crystal & space group & case & functional & nearest-neighbor Br-Ga distance (charge state +2) [Å] & magnitude of the Br displacement from its lattice site for defect charge +2 [Å] & nearest-neighbor Br-Ga distance (charge state +1) [Å] & magnitude of the Br displacement from its lattice site for defect charge +1 [Å] & nearest-neighbor Br-Ga distance (charge state 0) [Å] & magnitude of the Br displacement from its lattice site for defect charge 0 [Å] \\
\hline
zinc-blende GaP & F4̄3m & Br_P & DD-RSH-CAM & 2.65 & 0.05 & 2.65 & 0.08 & 2.62 & 0.18 \\